{"compound": "amorphous Ga-Zn oxide (Ga:Zn = 1:2)", "system": "Ga atom (bonded to 4 O; 2.61 Å from the defect) at interstitial H (charge -1; as a hydroxyl; nearest metals Zn at 2.4 Å, Ga at 2.6 Å, Zn at 2.6 Å, Ga at 2.6 Å and Zn at 3.0 Å)", "method": "HSE06 on r2SCAN geometries", "remark": "such values missed their lab check; a learned potential made the glass; metals trap two of the electrons, and in HSE06 such forms are almost never as stable as charge +1", "⁷¹Ga quadrupole coupling C_Q (eQV_zz/h) [MHz]": 15.9}
{"compound": "hydroxylated anatase TiO2(001), with 4.7 terminal OH per nm²", "system": "Si atom (in C7H18NSi, which has no bond to the surface; bonded to N and 3 C) of reacted trimethyl(pyrrolidino)silane (turned into C7H18NSi (with H from the slab, with no bond to the surface)), coverage 0.78 per nm²", "method": "r2SCAN on r2SCAN+rVV10 geometries", "remark": "the real surface's full reconstruction is left out; other products may be lower", "Bader atomic charge q(Si) in the electronic ground state [e]": 2.83, "q_Bader(Si) with the core hole (hole charge included) [e]": 2.01, "gain in QTAIM electron population of the adsorbate due to the core hole (exaggerates the charge transfer)": 0.07}
{"compound": "N(O) substitutional point defect at the 180° domain wall with (010) wall plane in FE orthorhombic Pca2_1 HfO₂", "system": "with the tetragonal pattern kept and the polar layers in register, at -2% biaxial strain across the polar axis, charge -1, defect at (0.25, 0.75, 0.25) of the non-polar parent's cell, 3-fold O site, one defect per 52 Å² of wall", "method": "r2SCAN on r2SCAN+rVV10 geometries", "remark": "not checked against measurements; uncorrected for its images' field, which can attract the wall", "absolute value of the defect energy difference between the two domains [eV]": 0.002}
{"compound": "cubic Y2O3", "space_group": "Ia-3", "system": "Ca on Y's site next to Ge on Y's site, in its lowest form at each charge", "method": "DD-r2SCAN", "remark": "the supercell may bias an open shell's anisotropy; not checked against measurements", "lowest eigenvalue of the elastic dipole tensor in charge state +1, with the Fermi level at the VBM (positive for lattice expansion) [eV]": -8.2, "P2 (principal elastic dipole components ordered P1 ≤ P2 ≤ P3, positive = expansive), q = +1, EF = E_VBM [eV]": -7.3, "largest principal value of the elastic dipole tensor in charge state +1 with the Fermi level at the VBM (positive for lattice expansion) [eV]": -3.6}
{"compound": "Si₃N₄(0001) (β phase, OH: 6.0 nm⁻², NH: 6.0 nm⁻²)", "system": "surface O atom (bonded to H and Si, and to Al of the adsorbate; donating an H bond to N; 0.1 Å below the adsorbate-free surface's top heavy atom) beside intact adsorbed AlMe3, coverage 0.67 per nm²", "method": "r2SCAN on r2SCAN+rVV10 geometries", "remark": "the surface is metastable, as it has a lower form", "Bader atomic charge q(O) in the electronic ground state [e]": -1.58, "q_Bader(O) with the core hole (hole charge included) [e]": -0.95}
{"compound": "silicon carbodiimide nitride (Si₂CN₄)", "space_group": "Aea2, orthorhombic", "system": "substitutional Y on the C site", "method": "G0W0@r2SCAN + r2SCAN relaxation energies", "remark": "a charge may not be stable; less sure for a partly filled d or f shell; the host's gap may be too narrow; not converged with the cell's size; not checked against measurements", "transition level ε(+1/+2) measured from the VBM [eV]": 2.33, "transition level ε(0/+1) measured from the VBM [eV]": 2.66}
{"compound": "Si diffusion along the coincidence interface of Mo(110) with Ta-terminated WC-type TaN(0001)", "system": "matched at 15:14 surface cells, rotated by 0.4°, TaN strained by 1.4% and -0.7%", "method": "RPBE", "remark": "the same calculation in r2SCAN missed its lab check; an idealized interface", "migration barrier of the Si_Mo–V_Mo complex in the [1̄11] direction [eV]": 1.45, "migration barrier of the Si_Mo–V_Mo complex in the [11̄2] direction [eV]": 1.27, "Si interstitial(cy) migration barrier along [11̄2] [eV]": 2.29}
{"compound": "tantalum (Ta)", "space_group": "Im3̄m, cubic", "system": "vacancy-mediated K diffusion, on Ta's site, paired with a vacancy of Ta", "method": "PBEsol on r2SCAN geometries", "remark": "not checked against measurements", "migration barrier in all three dimensions [eV]": 1.46, "highest saddle-point energy for solute jumps, relative to the most stable solute–vacancy pair [eV]": 1.46}
{"compound": "the reaction Mo(NH3)(PF3)5* → Mo(NH3)(PF3)4* + PF3* on Mo/N-terminated β-Mo2N(001)", "method": "rev-vdW-DF2", "remark": "this method puts whole depositions too far uphill", "reaction energy at infinite separation of the adsorbed species [eV]": -1.77}
{"compound": "nickel (Ni)", "space_group": "Fm3̄m, cubic", "system": "P trapped at a vacancy, ferromagnetic, P next to 12 Ni, including the vacancy's formation, P taken from P2 gas", "method": "PBEsol on rescaled RPBE geometries", "remark": "not checked against measurements", "solution energy without ZPE correction [eV]": -2.51, "energy of solution E_sol corrected for zero-point vibrations using RPBE frequencies [eV]": -2.50}
{"compound": "amorphous In-Zn oxide (In:Zn = 1:1)", "system": "O atom (bonded to 3 In and 1 Zn at 2.06 to 2.30 Å), defect-free, quenched sample 6", "method": "HSE06 on r2SCAN geometries", "remark": "such values missed their lab check; a learned potential made the glass", "¹⁷O quadrupolar coupling constant C_Q [MHz]": -1.97}
{"compound": "4H-silicon carbide", "space_group": "P6₃mc, hexagonal", "system": "defect pair of substitutional Be on the Si site and substitutional Mg on the Si site, on the hexagonal site of Si and the hexagonal site of Si, net spin 2 μB at charge 0 and 1 μB at charge -1, in a metastable form at charge -1", "method": "DD-r2SCAN", "remark": "the spin is unsure", "mass-weighted structural difference ΔQ = (Σ mi ΔR_i²)^½ between charge states 0 and -1 [amu^½ Å]": 0.77, "maximum displacement of any atom between the q = 0 and q = -1 geometries [Å]": 0.08}